Crystal	Case	Theory	Remark	Interlayer binding energy per interface [meV Å⁻²]
a 6-layer stack of MoS2 in AbA BcB CaC AbA CaC AbA stacking	sites lettered from the bottom, anions in capitals	DFT-LDA	not checked against measurements; the LDA lacks long-range dispersion	12.56